Crystal & Symmetry & measured & Method & Incompressibility [GPa] \\
\hline
galena (lead monosulfide) & - & bulk modulus = 52.8 GPa & DFT-r2SCAN & 58 \\
PtIn6Ga2O8 & Fm-3m, no. 225 & - & DFT-r2SCAN & 144 \\
L12 TiIr3 & Pm-3m & - & DFT-r2SCAN & 320 \\
ZrPdSb & Pnma, no. 62 & - & DFT-PBEsol & 146 \\
CoFeO(PO4) & Pnma, no. 62 & - & r2SCAN+U & 152 \\
Ta8Mo & I4/mmm, no. 139 & - & DFT-r2SCAN & 210 \\
Ni2ZnB & C2/m, no. 12 & - & DFT-r2SCAN & 193 \\
Mn3Co4Al & P4/mmm, no. 123 & - & DFT-r2SCAN & 202 \\
pyrite-type copper diselenide & - & - & DFT-r2SCAN & 72 \\
SrCa2Y6O12 & P-6, no. 174 & - & DFT-r2SCAN & 121 \\
La12Ni6Zn & Im-3, no. 204 & - & DFT-r2SCAN & 38 \\
LiMn2Al8 & Cm, no. 8 & - & DFT-r2SCAN & 85 \\
HoIn3 & Pm-3m, no. 221 & - & DFT-r2SCAN & 63 \\
NbNi2Al5 & I4/mmm, no. 139 & - & r2SCAN+rVV10 & 151 \\
Ba2LuIrO6 & Fm-3m, no. 225 & - & DFT-r2SCAN & 158 \\
In4Sb2S9 & P-3c1, no. 165 & - & DFT-r2SCAN & 76 \\